DFT results

excess Na atom in non-crystalline Ru80P20, initially placed in the largest voids and relaxed, averaged over sites
functional: r2SCAN
remark: not checked against measurements; a learned potential made the glass
dissolution energy relative to bulk Na: 1.91 eV

trigonal Nb2N [#162], interstitial Na (Na_i)
functional: RPBE on r2SCAN geometries
remark: not checked against measurements
dissolution energy of Na, referenced to bulk Na: 7.80 eV

cubic NiSi2 [#225], Sb incorporated on the Ni sublattice (Sb_Ni)
functional: PBEsol on r2SCAN geometries
remark: not checked against measurements
defect formation energy of dissolved Sb, chemical potentials fixed by bulk Sb and bulk Ni: 5.58 eV

extra Mn atom in fluorosilicate glass (SiOF) with 7% F, q = +1, midgap Fermi level, mean over the most stable site in each supercell
functional: PBEsol on r2SCAN geometries
remark: not checked against measurements; the glass is a bond-switching model
dissolution energy relative to bulk Mn: 3.41 eV
insertion energy relative to an isolated Mn atom: -1.14 eV

MoP [P-6m2], F trapped at a vacancy of P, F next to 6 Mo and 1 P, including the vacancy's formation, F taken from F2 gas, removed P referred to the pure element
functional: PBEsol on rescaled r2SCAN geometries
remark: not checked against measurements
solution energy E_sol excluding zero-point energy: 1.35 eV
E_sol incl. r2SCAN ZPE: 1.37 eV

orthorhombic ZrSi2 [#63], interstitial Mg (Mg_i)
functional: optB86b-vdW on r2SCAN geometries
remark: not checked against measurements
dissolution energy of Mg, referenced to bulk Mg: 3.24 eV

hexagonal Ti3SiC2 [#194], H trapped at a vacancy of C, H adjacent to 6 Ti, relative to the defect-free crystal and gas-phase H2, pure C as reservoir for the removed C
functional: r2SCAN+rVV10 on rescaled r2SCAN geometries
remark: not checked against measurements
solution energy E_sol excluding zero-point energy: 1.82 eV
E_sol incl. r2SCAN ZPE: 1.84 eV

interstitial Cs in p-OSG (SiCOH), CH3/Si = 2/3, q = +1, midgap Fermi level, mean over the most stable site in each supercell
functional: HSE06 on r2SCAN geometries
remark: not checked against measurements; the glass is a bond-switching model
insertion energy relative to an isolated Cs atom: -2.86 eV

tetragonal MoSi2 [#139], Cr incorporated on the Si sublattice (Cr_Si), chemical potentials bounded by the elemental phases or spontaneous vacancy formation, competing compounds not considered
functional: r2SCAN
remark: not checked against measurements; may not be converged with the cell's size
dissolution energy of Cr from bulk Cr (Mo-rich): 1.56 eV
dissolution energy of Cr from bulk Cr (Si-rich): 2.27 eV

one additional Y atom in an amorphous SiOₓ network with x = 1.5, q = +2, midgap Fermi level, mean over the most stable site in each supercell
functional: r2SCAN
remark: not checked against measurements; the glass is a bond-switching model; the glass settled further in some cells; charge or spin leaves the guest in some cells
dissolution energy relative to bulk Y: 1.25 eV
insertion energy relative to an isolated Y atom: -2.86 eV

trigonal V2N [#162], interstitial Ta (Ta_i)
functional: PBEsol on r2SCAN geometries
remark: not checked against measurements; it pushes an atom of V off its site
dissolution energy of Ta, referenced to bulk Ta: 5.62 eV

orthorhombic MoN [#62], Ga incorporated on the Mo sublattice (Ga_Mo)
functional: RPBE on r2SCAN geometries
remark: not checked against measurements; the perfect host can distort, which makes this less sure
defect formation energy of dissolved Ga, chemical potentials fixed by bulk Ga and bulk Mo: 1.96 eV

hexagonal TaB2 [#191], Au incorporated on the Ta sublattice (Au_Ta)
functional: PBEsol on r2SCAN geometries
remark: not checked against measurements
defect formation energy of dissolved Au, chemical potentials fixed by bulk Au and bulk Ta: 5.17 eV

tetragonal Ru2Al3 [#139], Sb incorporated on the Al sublattice (Sb_Al), most favorable crystallographically distinct site
functional: optB86b-vdW on r2SCAN geometries
remark: not checked against measurements
defect formation energy of dissolved Sb, chemical potentials fixed by bulk Sb and bulk Al: 1.28 eV

cubic HfC [#225], W incorporated on the Hf sublattice (W_Hf), chemical potentials bounded by the elemental phases or spontaneous vacancy formation, competing compounds not considered
functional: optB86b-vdW on r2SCAN geometries
remark: not checked against measurements
dissolution energy of W from bulk W (Hf-rich): 1.17 eV
dissolution energy of W from bulk W (C-rich): -0.25 eV

hexagonal Ta2AlC [#194], Na incorporated on the Al sublattice (Na_Al)
functional: r2SCAN
remark: not checked against measurements
defect formation energy of dissolved Na, chemical potentials fixed by bulk Na and bulk Al: 2.80 eV

tetragonal Ti2CN [#141], Ge incorporated on the Ti sublattice (Ge_Ti), chemically ordered alloy
functional: PBEsol on r2SCAN geometries
remark: not checked against measurements
defect formation energy of dissolved Ge, chemical potentials fixed by bulk Ge and bulk Ti: 5.55 eV

hexagonal Pd2Si [#189], Cl trapped at a vacancy of Si, symmetry-distinct Si site of lowest energy, Cl–Pd coordination number 9, vacancy creation included, Cl2 gas and elemental Si as reservoirs
functional: PBEsol on rescaled r2SCAN geometries
remark: not checked against measurements
solution energy E_sol excluding zero-point energy: 2.68 eV
E_sol incl. r2SCAN ZPE: 2.70 eV

amorphous SiOₓ with x = 1.5 (modelled as Si44O66), one He atom, at one cell's lowest site, centred 3.1 Å from the nearest atom of the undisturbed glass, closest contact He to O 3.11 Å
functional: PBE0-D3(BJ) on r2SCAN+rVV10 geometries
remark: not checked against measurements; the glass is a bond-switching model
gas insertion energy E_ins (w.r.t. the free gas, negative for binding): -0.05 eV

excess Ga atom in non-crystalline La2Si2O7, charge state 0, averaged over the lowest-energy site in each cell
functional: r2SCAN
remark: not checked against measurements; a learned potential made the glass
dissolution energy relative to bulk Ga: 1.85 eV
insertion energy relative to an isolated Ga atom: -0.99 eV

AuAl2 [Fm-3m], Ca on Al's site
functional: PBEsol on r2SCAN geometries
remark: not checked against measurements; may not be converged with the cell's size
defect formation energy of dissolved Ca, chemical potentials fixed by bulk Ca and bulk Al: 0.76 eV

tetragonal NbAl3 [#139], In incorporated on the Nb sublattice (In_Nb), chemical potentials bounded by the elemental phases or spontaneous vacancy formation, competing compounds not considered
functional: optB86b-vdW on r2SCAN geometries
remark: not checked against measurements
dissolution energy of In from bulk In (Nb-rich): 4.00 eV
dissolution energy of In from bulk In (Al-rich): 2.32 eV

tetragonal IrO2 [#136], Ti incorporated on the Ir sublattice (Ti_Ir), chemical potentials bounded by the elemental phases or spontaneous vacancy formation, competing compounds not considered
functional: RPBE on r2SCAN geometries
remark: not checked against measurements
dissolution energy of Ti from bulk Ti (Ir-rich): -6.35 eV
dissolution energy of Ti from bulk Ti (O-rich): -8.18 eV

Si40O70 model of amorphous SiOₓ with x = 1.75, one He atom, site of lowest insertion energy in one supercell, nearest atom of the unperturbed glass 3.08 Å from its center, tightest contact He–O 3.10 Å
functional: r2SCAN on r2SCAN+rVV10 geometries
remark: not checked against measurements; the glass is a bond-switching model
gas insertion energy E_ins (w.r.t. the free gas, negative for binding): -0.01 eV